ωB97M-V/C-PCM//B3LYP-D4 predicts that the aqueous cleavage of the Si-O bond of Si(OSi(OH)3)(OH)2-OSi(OH)3 (a cluster model of SiO2) by water (extra explicit H2O: 3, medium: pure water, mechanism: associative) (remark: this method missed its lab check) has an overall free-energy barrier ΔG‡ (25 °C, largest climb from the reactants or any earlier minimum) of 87.5 kJ/mol and a log10 of the reaction rate per bond in 1/s from the Eyring equation for pure water at 25 °C of -2.5.
ωB97M-V/C-PCM//B3LYP-D4 gives the aqueous cleavage of the Ge-Te bond of GeH2(OH)-TeGeH3 (a cluster model of GeTe) by acid hydrolysis with H3O⁺ (3 further explicit waters, etchant at 1 mol/L, a second alternative to the lowest path found, direct path with no adduct) (remark: this method missed its lab check; the vibrations don't confirm a saddle; probably too high, as the hydronium must stay beside the bond) an overall free-energy barrier ΔG‡ (25 °C, largest climb from the reactants or any earlier minimum) of 128.6 kJ/mol.
r2SCAN-D4/SMD//B3LYP-D4 gives F⁻-induced Zr–O bond scission in the ZrO2 model cluster Zr(OH)2F-OZr(OH)3 in water (3 additional explicit waters, etchant concentration 1 mol/L, via initial coordination of the entering group to the metal) (remark: this method missed its lab check; the metal has fewer neighbors than in many solids, so may react far more easily than its film; the metal may hold too few waters; ωB97M-V's barriers on metals are below measured ones; forms with a further bridge, which can be much lower, were left out) an overall free-energy barrier ΔG‡ (25 °C, largest climb from the reactants or any earlier minimum) of 52.8 kJ/mol and a log10 k (Eyring, per bond, k in s⁻¹, 25 °C, 1 M etchant) of 3.5.
ωB97M-V/SMD//B3LYP-D4 predicts that the aqueous cleavage of the Ge-Ge bond of Ge(GeH3)(OH)2-GeH3 (a cluster model of germanium) by HF2⁻ with NH4⁺ (3 further explicit waters, etchant at 1 mol/L, its parts already together, direct path with no adduct) (remark: this method missed its lab check; ωB97M-V's barriers for Ge and SiGe are far above those from measured etch rates) has an overall free-energy barrier ΔG‡ (25 °C, largest climb from the reactants or any earlier minimum) of 125.0 kJ/mol and a log10 of the per-bond transition state theory rate in s⁻¹ at 25 °C with 1 M preformed etchant complex of -9.1.
DLPNO-CCSD(T)/CBS//B3LYP-D4 plus ωB97M-V/SMD solvation predicts that Si–O bond cleavage by aqueous F⁻ in the low-k organosilicate cluster model Si(CH3)(OH)2-OSiH3 (plus 3 explicit H2O, etchant conc. 1 M, proceeding associatively) (remark: this method missed its lab check) has an overall free-energy barrier ΔG‡ (25 °C, largest climb from the reactants or any earlier minimum) of 67.0 kJ/mol and a log10 k (Eyring, per bond, k in s⁻¹, 25 °C, 1 M etchant) of 1.1.
PBE0-D3(BJ)/SMD//B3LYP-D4 gives the rupture of the Ge–H bond in GeH(GeH3)2-H (a cluster representing germanium) on reaction with OH⁻ in aqueous medium (plus 2 explicit H2O, etchant conc. 1 M, proceeding associatively) (remark: this method missed its lab check; rough, as its top isn't a saddle; ωB97M-V's barriers for Ge and SiGe are far above those from measured etch rates) an overall free-energy barrier ΔG‡ (25 °C, largest climb from the reactants or any earlier minimum) of 113.7 kJ/mol and a log10 k (Eyring, per bond, k in s⁻¹, 25 °C, 1 M etchant) of -7.1.
LC-ωPBE-D3(BJ)/SMD//B3LYP-D4 gives aqueous Si–H hydrolysis on silicon with HF as promoter (cluster model: Si(SiH3)3-H) (plus 3 explicit H2O, etchant conc. 1 M, proceeding associatively) (remark: this method missed its lab check) an overall free-energy barrier ΔG‡ (25 °C, largest climb from the reactants or any earlier minimum) of 138.2 kJ/mol and a log10 k (Eyring, per bond, k in s⁻¹, 25 °C, 1 M etchant) of -11.4.
ωB97M-V/C-PCM//B3LYP-D4 gives the aqueous cleavage of the Si-N bond of Si(OSi(OH)3)(OH)2-NHSiH3 (a cluster model of nitride with silica on it) by HF with H3O⁺ (with 3 extra water molecules treated explicitly, 1 mol L⁻¹ preassembled etchant, via an associative pathway) (remark: this method missed its lab check; ωB97M-V's Si-N barriers are far below those from measured etch rates) an overall free-energy barrier ΔG‡ (25 °C, largest climb from the reactants or any earlier minimum) of 22.6 kJ/mol and a log10 of the per-bond transition state theory rate in s⁻¹ at 25 °C with 1 M preformed etchant complex of 8.8.
ωB97M-V/C-PCM//B3LYP-D4 gives the aqueous cleavage of the Si-O bond of Si(OSiH3)3-OH (a cluster model of SiO2) by NH2OH (by its O) (3 further explicit waters, etchant at 1 mol/L, associative path) (remark: this method missed its lab check) an overall free-energy barrier ΔG‡ (25 °C, largest climb from the reactants or any earlier minimum) of 82.0 kJ/mol and a log10 k (Eyring, per bond, k in s⁻¹, 25 °C, 1 M etchant) of -1.6.
LC-ωPBE-D3(BJ)/SMD//B3LYP-D4 gives the aqueous cleavage of the Si-O bond of Si(CH2NH2)(OH)2-OSiH3 (a cluster model of a low-k film or a silane's monolayer) by F⁻ (associative alternative to the lowest reaction path identified, at 1 M etchant with 3 more explicit waters) (remark: this method missed its lab check) an overall free-energy barrier ΔG‡ (25 °C, largest climb from the reactants or any earlier minimum) of 48.4 kJ/mol.
ωB97M-V/C-PCM//B3LYP-D4 gives hydrolytic Si–O scission aided by NH3(aq) in the Si(CH3)3-OSiH3 cluster representing a low-k SiCOH dielectric (direct mechanism with no adduct intermediate, 3 additional explicit waters, etchant concentration 1 mol/L) (remark: this method missed its lab check) an overall free-energy barrier ΔG‡ (25 °C, largest climb from the reactants or any earlier minimum) of 102.6 kJ/mol and a log10 k (Eyring, per bond, k in s⁻¹, 25 °C, 1 M etchant) of -5.2.
LC-ωPBE-D3(BJ)/SMD//B3LYP-D4 gives the wet-etch step in which aqueous OH⁻ breaks the Si-N bond of the SiCN cluster model Si(CH3)(OH)2-NHSiH3 (plus 3 explicit H2O, etchant conc. 1 M, proceeding associatively) (remark: this method missed its lab check; ωB97M-V's Si-N barriers are far below those from measured etch rates) an overall free-energy barrier ΔG‡ (25 °C, largest climb from the reactants or any earlier minimum) of 71.9 kJ/mol and a log10 k (Eyring, per bond, k in s⁻¹, 25 °C, 1 M etchant) of 0.2.
ωB97M-V/SMD//B3LYP-D4 gives Mo–O bond cleavage in MoO2(OH)-OMoO2OH (MoO3 cluster model) by two HF molecules in aqueous solution (microsolvated by 3 additional H2O, c(preassociated etchant) = 1 mol/L, entering ligand first adds to the metal center) (remark: this method missed its lab check; the metal has fewer neighbors than in many solids, so may react far more easily than its film; the metal may hold too few waters; ωB97M-V's barriers on metals are below measured ones; forms with a further bridge, which can be much lower, were left out) an overall free-energy barrier ΔG‡ (25 °C, largest climb from the reactants or any earlier minimum) of 39.3 kJ/mol and a log10 of the per-bond transition state theory rate in s⁻¹ at 25 °C with 1 M preformed etchant complex of 5.9.
PBE0-D3(BJ)/SMD//B3LYP-D4 gives Si-C bond breaking in the SiF3-CH2SiH3 model cluster for SiC or SiCO (etchant: HF, solvent: water) (plus 3 explicit H2O, etchant conc. 1 M, proceeding associatively) (remark: this method missed its lab check) an overall free-energy barrier ΔG‡ (25 °C, largest climb from the reactants or any earlier minimum) of 139.4 kJ/mol and a log10 k (Eyring, per bond, k in s⁻¹, 25 °C, 1 M etchant) of -11.6.
DLPNO-CCSD(T)/CBS//B3LYP-D4 plus ωB97M-V/SMD solvation predicts that the wet-etch reaction in which aqueous HF2⁻ breaks the Si-Si bond of silicon modeled as a SiH(SiH3)(OH)-SiH3 cluster (associative alternative to the lowest reaction path identified, at 1 M etchant with 3 more explicit waters) (remark: this method missed its lab check) has an overall free-energy barrier ΔG‡ (25 °C, largest climb from the reactants or any earlier minimum) of 74.9 kJ/mol.
PBE0-D3(BJ)/SMD//B3LYP-D4 predicts that the aqueous cleavage of the Si-N bond of Si(OH)3-NH2 (a cluster model of silicon nitride) by F⁻ (2 further explicit waters, etchant at 1 mol/L, an alternative to the lowest path found, associative path) (remark: this method missed its lab check; ωB97M-V's Si-N barriers are far below those from measured etch rates) has an overall free-energy barrier ΔG‡ (25 °C, largest climb from the reactants or any earlier minimum) of 38.4 kJ/mol.
r2SCAN-D4/SMD//B3LYP-D4 predicts that the cleavage of the Si–C bond in Si(OH)3-CH2SiH3 (model cluster for SiC or SiCO) by aqueous OH⁻ (plus 6 explicit H2O, etchant conc. 1 M, proceeding associatively) (remark: this method missed its lab check; B3LYP-D4 and ωB97M-V disagree, so the saddle may be misplaced) has an overall free-energy barrier ΔG‡ (25 °C, largest climb from the reactants or any earlier minimum) of 114.0 kJ/mol and a log10 k (Eyring, per bond, k in s⁻¹, 25 °C, 1 M etchant) of -7.2.
ωB97M-V/SMD//B3LYP-D4 predicts that acid hydrolysis of the Ta–N bond by aqueous H3O⁺ in the TaO(OH)2-NHTaO(OH)2 cluster model of an oxidized tantalum nitride surface (3 extra explicit H2O, [etchant] = 1 M, hydrolysis pathway) (remark: this method missed its lab check; the metal has fewer neighbors than in many solids, so may react far more easily than its film; the metal may hold too few waters; ωB97M-V's barriers on metals are below measured ones; forms with a further bridge, which can be much lower, were left out) has an overall free-energy barrier ΔG‡ (25 °C, largest climb from the reactants or any earlier minimum) of 42.0 kJ/mol and a log10 k (Eyring, per bond, k in s⁻¹, 25 °C, 1 M etchant) of 5.4.
ωB97M-V/C-PCM//B3LYP-D4 predicts that the reaction in which HO2⁻ in water oxidizes the silicon–silicon bond of the Si model cluster SiH2(OH)-SiH2F (3 additional explicit water molecules, 1 M etchant, stepwise oxidation) (remark: this method missed its lab check) has an overall free-energy barrier ΔG‡ (25 °C, largest climb from the reactants or any earlier minimum) of 27.0 kJ/mol and a log10 k (Eyring, per bond, k in s⁻¹, 25 °C, 1 M etchant) of 8.1.
ωB97M-V/C-PCM//B3LYP-D4 predicts that Si-Ge bond breaking by H2O, with assistance from NH3, in the water-solvated SiH2(GeH3)-GeH3 cluster model of SiGe (associative alternative to the lowest reaction path identified, at 1 M etchant with 3 more explicit waters) (remark: this method missed its lab check; rough, as a constrained structure stands in for a saddle; ωB97M-V's barriers for Ge and SiGe are far above those from measured etch rates) has an overall free-energy barrier ΔG‡ (25 °C, largest climb from the reactants or any earlier minimum) of 79.8 kJ/mol.
LC-ωPBE-D3(BJ)/SMD//B3LYP-D4 gives the wet-etch step in which aqueous HF2⁻ breaks the Y-O bond of the Y2O3 cluster model YCl2(H2O)-OY(OH)2(H2O) (3 additional explicit waters, etchant concentration 1 mol/L, via initial coordination of the entering group to the metal) (remark: this method missed its lab check; the metal has fewer neighbors than in many solids, so may react far more easily than its film; the metal may hold too few waters; ωB97M-V's barriers on metals are below measured ones; forms with a further bridge, which can be much lower, were left out) an overall free-energy barrier ΔG‡ (25 °C, largest climb from the reactants or any earlier minimum) of 48.1 kJ/mol and a log10 k (Eyring, per bond, k in s⁻¹, 25 °C, 1 M etchant) of 4.4.
PBE0-D3(BJ)/SMD//B3LYP-D4 predicts that Si–C bond hydrolysis of the low-k SiCOH model cluster Si(OSiH3)3-CH3 in liquid water (pure water, 3 explicit water molecules added, associative alternative to the lowest pathway identified) (remark: this method missed its lab check) has an overall free-energy barrier ΔG‡ (25 °C, largest climb from the reactants or any earlier minimum) of 203.6 kJ/mol.
DLPNO-CCSD(T)/CBS//B3LYP-D4 plus ωB97M-V/SMD solvation gives the aqueous oxidation of the Si-H bond of SiH3-H by HO2⁻ (3 further explicit waters, etchant at 1 mol/L, multistep oxidation) (remark: this method missed its lab check) an overall free-energy barrier ΔG‡ (25 °C, largest climb from the reactants or any earlier minimum) of 69.7 kJ/mol and a log10 k (Eyring, per bond, k in s⁻¹, 25 °C, 1 M etchant) of 0.6.
LC-ωPBE-D3(BJ)/SMD//B3LYP-D4 predicts that the aqueous cleavage of the Si-O bond of Si(OH)-O at a corner of the cube Si8O12, whose other corners bear H (a cluster model of SiO2) by F⁻ (plus 3 explicit H2O, etchant conc. 1 M, proceeding associatively) (remark: this method missed its lab check; B3LYP-D4 and ωB97M-V disagree, so the saddle may be misplaced) has an overall free-energy barrier ΔG‡ (25 °C, largest climb from the reactants or any earlier minimum) of 117.9 kJ/mol and a log10 k (Eyring, per bond, k in s⁻¹, 25 °C, 1 M etchant) of -7.9.